Crystal, Symmetry, Method, R2SCAN gap with the coupling [eV]
RhPS, Pca2₁, r2SCAN with spin–orbit coupling, 1.60
C₆H₅N₃O, P2₁/c, r2SCAN with spin–orbit coupling, 3.44